Task: estimate the transition-state theory on rev-vdW-DF2//r2SCAN+rVV10 result for the reaction SiH4(g) → SiH3* + H* (dissociative adsorption) at the two atoms of one dimer (bare Si and bare Si) on clean silicon (001) 2×1 surface under an equibiaxial in-plane strain of +1.5% (2.44 nm² supercell) (remark: r2SCAN+rVV10 missed its lab check on barriers).
Answer: log₁₀ of the first-order rate constant for reaction from the adsorbed state, in s⁻¹, at 800 °C 10.8

Task: estimate the transition-state theory on r2SCAN+rVV10 result for the reaction SiH2(g) + CH3* → CH2(SiH3)* (insertion in a surface bond) at a surface C atom at a step's edge on otherwise H-terminated 4H-SiC(0001) with bilayer steps (adjacent C-H group, surface supercell of 2.62 nm²) (remark: not checked against measurements).
Answer: log₁₀ of the first-order rate constant for reaction from the adsorbed state, in s⁻¹, at 1100 °C 8.7, log₁₀ of the first-order rate constant for reaction from the adsorbed state, in s⁻¹, at 1350 °C 9.3 and log₁₀ of the first-order rate constant for reaction from the adsorbed state, in s⁻¹, at 1600 °C 9.7

Q: What does transition-state theory on r2SCAN+rVV10 give for the reaction O-MoOCl3* + H2O → O-MoCl3(OH)2* (addition across a double bond; following O-H* + MoOCl4 → O-MoOCl3* + HCl; the grafted Mo is bonded to one O of the surface) on hydroxylated α-cristobalite SiO2(101) with 4.9 single silanols per nm² (1.63 nm² supercell) (remark: not checked against measurements; a higher saddle may lie on the way)?
A: The log₁₀ of the first-order rate constant for reaction from the adsorbed state, in s⁻¹, at 400 °C is 0.8.

Task: estimate the transition-state theory on r2SCAN+rVV10 result for the reaction O-H* + Sn(tBu)(NMe2)3 → O-Sn(tBu)(NMe2)2* + HNMe2 (first ligand exchange) on β-phase Ga2O3(010) surface after hydroxylation, with areal densities of 5.8 nm⁻² for terminal OH and 5.8 nm⁻² for bridging OH (1.37 nm² supercell) (remark: this method missed its lab check on barriers; other bonds change too).
Answer: log₁₀ of the first-order rate constant for reaction from the adsorbed state, in s⁻¹, at 100 °C 11.5, log₁₀ of the first-order rate constant for reaction from the adsorbed state, in s⁻¹, at 200 °C 11.7, log₁₀ of the first-order rate constant for reaction from the adsorbed state, in s⁻¹, at 300 °C 11.8 and log₁₀ of the first-order rate constant for reaction from the adsorbed state, in s⁻¹, at 400 °C 11.9

Q: What does transition-state theory on ωB97M-V//r2SCAN+rVV10 give for the reaction N-Hf(NEtMe)3* + NH3 → N-Hf(NH2)(NEtMe)2* + HNEtMe (co-reactant's ligand exchange; following N-H* + Hf(NEtMe)4 → N-Hf(NEtMe)3* + HNEtMe; the grafted Hf is bonded to one NH and one NH2 of the surface) on β-Si3N4(0001) with 6.0 NH2 and 6.0 NH per nm² (1.50 nm² cell) (remark: r2SCAN+rVV10 missed its lab check on barriers)?
A: The log₁₀ of the first-order rate constant for reaction from the adsorbed state, in s⁻¹, at 300 °C is 5.2 and the log₁₀ of the first-order rate constant for reaction from the adsorbed state, in s⁻¹, at 400 °C is 6.4.

Q: What does transition-state theory on HSE06-D3(BJ)//r2SCAN+rVV10 give for the etch step *Ga + *NH + HCl(g) + H2O(g) → *Ga-Cl + *NH-H + H2O(g) (HCl splitting its H-Cl bond over Ga and NH, with H2O as the proton's relay) on GaN(10-10) with each topmost Ga capped by one OH and each topmost N by one H (cell area 0.99 nm²) (remark: not checked against measurements; the products lie above the transition state)?
A: The base-10 logarithm of the first-order rate constant in s⁻¹ for reaction of the adsorbed reactant at 25 °C is -18.4, the base-10 logarithm of the first-order rate constant in s⁻¹ for reaction of the adsorbed reactant at 250 °C is -5.8 and the base-10 logarithm of the first-order rate constant in s⁻¹ for reaction of the adsorbed reactant at 600 °C is 0.7.

Q: What does transition-state theory on r2SCAN+rVV10 give for the reaction O-Hf(C5H5)(NMe2)2* + O3 → O-Hf(NMe2)2(C5H5O3)* (oxidant's insertion; following O-H* + HfCp(NMe2)3 → O-Hf(C5H5)(NMe2)2* + HNMe2; the grafted Hf is bonded to two O of the surface) on hydroxylated monoclinic HfO2(-111) with 2.3 terminal and 2.3 bridging OH/nm² (1.31 nm² supercell) (remark: not checked against measurements; a barrierless path may exist; one determinant describes ozone poorly)?
A: The log₁₀ of the first-order rate constant for reaction from the adsorbed state, in s⁻¹, at 300 °C is 9.2 and the log₁₀ of the first-order rate constant for reaction from the adsorbed state, in s⁻¹, at 400 °C is 9.6.

Q: What does transition-state theory on rev-vdW-DF2//r2SCAN+rVV10 give for the reaction O-H* + O-Zr(NMe2)3* → (O)2Zr(NMe2)2* + HNMe2 (later ligand exchange; following O-H* + Zr(NMe2)4 → O-Zr(NMe2)3* + HNMe2; the grafted Zr is bonded to two O of the surface) on hydroxylated monoclinic-phase ZrO2 (-111), bridging OH site density 4.5 per nm² (1.33 nm² supercell) (remark: r2SCAN+rVV10 missed its lab check on barriers; the products lie above the transition state)?
A: The decadic logarithm of the kinetic constant for passing over the barrier, k in s⁻¹, at 100 °C is 0.2, the decadic logarithm of the kinetic constant for passing over the barrier, k in s⁻¹, at 200 °C is 3.0, the decadic logarithm of the kinetic constant for passing over the barrier, k in s⁻¹, at 300 °C is 4.8 and the decadic logarithm of the kinetic constant for passing over the barrier, k in s⁻¹, at 400 °C is 6.1.

Q: What does transition-state theory on r2SCAN+rVV10 give for the reaction H* + H* → H2(g) (recombinative desorption) at the two atoms of one dimer (Si-H and Si-H) on H-capped Si0.75Ge0.25(001)-2×1 (2.41 nm² supercell) (remark: this method missed its lab check on barriers; one random arrangement of the alloy)?
A: The decadic logarithm of the kinetic constant for passing over the barrier, k in s⁻¹, at 400 °C is -6.1, the decadic logarithm of the kinetic constant for passing over the barrier, k in s⁻¹, at 600 °C is -1.6, the decadic logarithm of the kinetic constant for passing over the barrier, k in s⁻¹, at 800 °C is 1.2 and the decadic logarithm of the kinetic constant for passing over the barrier, k in s⁻¹, at 1000 °C is 3.1.

Q: What does transition-state theory on rev-vdW-DF2//r2SCAN+rVV10 give for the reaction GeH2* → GeH* + H* (decomposition of an adsorbed fragment; the group's H moves to a surface Ge atom that is two bonds from its site) bridging the two atoms of one dimer (Ge and Ge) on otherwise clean Si(001)-2×1, with its top layer of Ge (2.36 nm² cell) (remark: r2SCAN+rVV10 missed its lab check on barriers; a lower path may exist; a state with two lone dangling bonds may have a lower, spin-polarized form)?
A: The decadic logarithm of the kinetic constant for passing over the barrier, k in s⁻¹, at 400 °C is 7.2, the decadic logarithm of the kinetic constant for passing over the barrier, k in s⁻¹, at 600 °C is 8.5, the decadic logarithm of the kinetic constant for passing over the barrier, k in s⁻¹, at 800 °C is 9.4 and the decadic logarithm of the kinetic constant for passing over the barrier, k in s⁻¹, at 1000 °C is 10.0.

Task: estimate the transition-state theory on HSE06-D3(BJ)//r2SCAN+rVV10 result for the etch step *NH + HCl(g) → Cl (on 1 Al) + *NH-H (HCl splitting its H-Cl bond; once the site has reacted with 1 HCl) on bare (10-10) surface of AlN (cell area 0.93 nm²) (remark: not checked against measurements).
Answer: base-10 logarithm of the first-order rate constant in s⁻¹ for reaction of the adsorbed reactant at 25 °C 8.8, base-10 logarithm of the first-order rate constant in s⁻¹ for reaction of the adsorbed reactant at 250 °C 10.2 and base-10 logarithm of the first-order rate constant in s⁻¹ for reaction of the adsorbed reactant at 600 °C 10.9

Task: estimate the transition-state theory on RPBE//r2SCAN+rVV10 result for the etch step *Ti + *Cl → TiCl(g) (the Ti is an adatom, and takes Cl from the terrace) on Ti(0001) at a terrace loading of 0.8 Cl/nm² (1.19 nm² supercell) (remark: not checked against measurements; its electronic state is in doubt; r2SCAN+rVV10's magnetism here may be an artefact; the products lie above the transition state; the saddle may be that of another motion).
Answer: decimal logarithm of the rate constant for surmounting the barrier (s⁻¹) at T = 25 °C 9.4, decimal logarithm of the rate constant for surmounting the barrier (s⁻¹) at T = 250 °C 10.7 and decimal logarithm of the rate constant for surmounting the barrier (s⁻¹) at T = 600 °C 11.4

Task: estimate the transition-state theory on r2SCAN+rVV10 result for the reaction BH* → B* + H* (decomposition of an adsorbed fragment; the group's H moves to a surface Ge atom that is bonded to its site) bridging neighbouring atoms of two dimers in one row (Ge and Ge) on otherwise bare Ge(001)-(2×1) (2.56 nm² supercell) (remark: this method missed its lab check on barriers; a higher saddle may lie on the way; other bonds change too; the surface rearranged as it relaxed).
Answer: decadic logarithm of the kinetic constant for passing over the barrier, k in s⁻¹, at 300 °C -3.2, decadic logarithm of the kinetic constant for passing over the barrier, k in s⁻¹, at 400 °C -0.7 and decadic logarithm of the kinetic constant for passing over the barrier, k in s⁻¹, at 500 °C 1.1

Q: What does transition-state theory on RPBE//r2SCAN+rVV10 give for the reaction Ti(NMe2)3* → Ti(NMe2)2* + NMe2* (further dissociation; following Ti(NMe2)4 → Ti(NMe2)3* + NMe2*; the grafted Ti is bonded to three Ru of the surface) on bare Ru(0001) (1.01 nm² cell) (remark: not checked against measurements)?
A: The decadic logarithm of the kinetic constant for passing over the barrier, k in s⁻¹, at 100 °C is 3.7, the decadic logarithm of the kinetic constant for passing over the barrier, k in s⁻¹, at 200 °C is 5.6, the decadic logarithm of the kinetic constant for passing over the barrier, k in s⁻¹, at 300 °C is 6.9 and the decadic logarithm of the kinetic constant for passing over the barrier, k in s⁻¹, at 400 °C is 7.8.

Q: What does transition-state theory on rev-vdW-DF2//r2SCAN+rVV10 give for the reaction Mg(C5H5)2(g) + NH2* → NH(MgC5H5)* + C5H6(g) (exchange with a surface group; the two bonds swap partners) at a surface Ga atom on H-precovered Al0.25Ga0.75N(0001), reaction site excepted (H coverage of 3/4 monolayer, adjacent Ga-H group, surface supercell of 1.04 nm²) (remark: not checked against measurements; a higher saddle may lie on the way; one random arrangement of the alloy; the saddle covers only a later part of the step; the surface rearranged as it relaxed)?
A: The common logarithm of the rate constant in s⁻¹ for going from the path's initial state over the barrier at 700 °C is 4.3, the common logarithm of the rate constant in s⁻¹ for going from the path's initial state over the barrier at 900 °C is 6.0 and the common logarithm of the rate constant in s⁻¹ for going from the path's initial state over the barrier at 1100 °C is 7.1.

Q: What does transition-state theory on r2SCAN+rVV10 give for the etch step *ReBr + *Br → ReBr2(g) (the Re is an adatom, and takes Br from the terrace) on Re(0001) at a terrace loading of 3.8 Br/nm² (1.05 nm² supercell) (remark: not checked against measurements; a higher saddle may lie on the way; the products lie above the transition state)?
A: The decimal logarithm of the rate constant for surmounting the barrier (s⁻¹) at T = 25 °C is 4.8, the decimal logarithm of the rate constant for surmounting the barrier (s⁻¹) at T = 250 °C is 8.1 and the decimal logarithm of the rate constant for surmounting the barrier (s⁻¹) at T = 600 °C is 9.9.

Task: estimate the transition-state theory on HSE06-D3(BJ)//r2SCAN+rVV10 result for the reaction HfCl3* → HfCl2* + Cl* (further dissociation; following HfCl4 → HfCl3* + Cl*; the grafted Hf is bonded to three O of the surface) on amorphous InGaZnO4 with no terminating surface groups (cell area 1.16 nm²) (remark: not checked against measurements; one patch of a glass that a learned potential made; other bonds change too).
Answer: barrier-crossing rate constant at 100 °C expressed as log10(k/s⁻¹) 8.2, barrier-crossing rate constant at 200 °C expressed as log10(k/s⁻¹) 8.9, barrier-crossing rate constant at 300 °C expressed as log10(k/s⁻¹) 9.4 and barrier-crossing rate constant at 400 °C expressed as log10(k/s⁻¹) 9.8

Q: What does transition-state theory on HSE06-D3(BJ)//r2SCAN+rVV10 give for the reaction O-H* + MgCp2 → O-Mg(C5H5)* + CpH (first ligand exchange) on hydroxylated MgO(111), with 13.1 bridging OH per nm² (0.91 nm² cell) (remark: r2SCAN+rVV10 missed its lab check on barriers; a higher saddle may lie on the way; crowded by its periodic images)?
A: The log₁₀ of the first-order rate constant for reaction from the adsorbed state, in s⁻¹, at 100 °C is 0.9, the log₁₀ of the first-order rate constant for reaction from the adsorbed state, in s⁻¹, at 200 °C is 3.5, the log₁₀ of the first-order rate constant for reaction from the adsorbed state, in s⁻¹, at 300 °C is 5.1 and the log₁₀ of the first-order rate constant for reaction from the adsorbed state, in s⁻¹, at 400 °C is 6.3.